According to PET-OMAD-S (machine-learned potential), Sc2Pd4ZnIn (R-3m) (remark: without LO-TO splitting) has a highest optical phonon frequency at Γ of 225 1/cm. According to PET-OMAD-S+D3(BJ) (machine-learned potential), BiSbSTe2 (Cm) (remark: without LO-TO splitting) has a highest optical phonon frequency at Γ of 211 1/cm. At the PBEsol level, In5P3As2 (R-3m) (remark: without LO-TO splitting) shows a highest optical phonon frequency at Γ of 241 1/cm. At the PET-OMAD-S (machine-learned potential) level, WMo3C4 (Pmn21) (remark: without LO-TO splitting) shows a highest optical phonon frequency at Γ of 749 1/cm. At the PET-MAD-S 1.6 (machine-learned potential) level, In2Ga3Sb5 (I-4m2) (remark: without LO-TO splitting) shows a highest optical phonon frequency at Γ of 216 1/cm. According to MACE-MPA-0 (machine-learned potential), RuIr2NiAl4 (P4mm) (remark: without LO-TO splitting) has a highest optical phonon frequency at Γ of 389 1/cm. According to rVV10, Mo2SeTe3 (Cm) (remark: without LO-TO splitting) has a highest optical phonon frequency at Γ of 287 1/cm. At the PBEsol level, Pd8GaTe2 (P-1) (remark: doubtful: it relaxed to a cell whose proportions differ from the given one's by over 8%; without LO-TO splitting) shows a highest optical phonon frequency at Γ of 231 1/cm. According to PBEsol, Sn4SbAs2 (I-42m) (remark: without LO-TO splitting) has a highest optical phonon frequency at Γ of 195 1/cm. At the PBEsol level, Nb2CoAl3 (P63/mmc) (remark: without LO-TO splitting) shows a highest optical phonon frequency at Γ of 528 1/cm. At the PBEsol level, Ti2PtAl3 (P63/mmc) (remark: without LO-TO splitting) shows a highest optical phonon frequency at Γ of 538 1/cm. At the PET-OMat-S (machine-learned potential) level, FeBi2 (I4/mcm) (remark: without LO-TO splitting) shows a highest optical phonon frequency at Γ of 111 1/cm. At the PBEsol level, CaMg2Zn9 (C2/m) (remark: doubtful: it relaxed to a cell whose proportions differ from the given one's by over 8%; without LO-TO splitting) shows a highest optical phonon frequency at Γ of 263 1/cm. According to SevenNet-0 (machine-learned potential), Ti2Ag5 (I4/mmm) (remark: without LO-TO splitting) has a highest optical phonon frequency at Γ of 232 1/cm. At the MACE-MPA-0 (machine-learned potential) level, La3Pt2NiZnSn2 (Amm2) (remark: without LO-TO splitting) shows a highest optical phonon frequency at Γ of 170 1/cm. According to Stillinger-Weber (force field), CdZn3S2Te2 (P3m1) (remark: without LO-TO splitting) has a highest optical phonon frequency at Γ of 421 1/cm.